r²SCAN, between its own band edges predicts that O incorporated on the N sublattice (ON) in GaAl$_3$N$_4$ (gallium aluminum nitride) in #121 has a donor level depth below the CBM in plain r²SCAN of 0.08 eV, an acceptor ionisation level of the defect measured from the top of the valence band, using only r2SCAN of 3.97 eV and a depth of the deepest defect level from the nearest band edge (r2SCAN only) of 0.08 eV.
r²SCAN, between its own band edges gives N incorporated on the O sublattice (NO) in B4 ZnO a donor level depth below the CBM in plain r²SCAN of 1.23 eV, an acceptor ionisation level of the defect measured from the top of the valence band, using only r2SCAN of 0.74 eV and a depth of the deepest defect level from the nearest band edge (r2SCAN only) of 0.50 eV.